According to LAK on r2SCAN geometries, a Zn atom (bonded to 4 O; 3.84 Å from the defect) at an O vacancy (charge 0; the missing O was bonded to 2 In, 1 Ga and 1 Zn; nearest metals Ga at 1.6 Å, In at 1.9 Å, Zn at 2.0 Å, In at 2.3 Å and In at 3.6 Å) in amorphous phase of InGaZnO$_4$ (270 K/ps quench) (remark: such values missed their lab check; a learned potential made the glass) has a ⁶⁷Zn quadrupolar coupling constant C_Q of 24.6 MHz.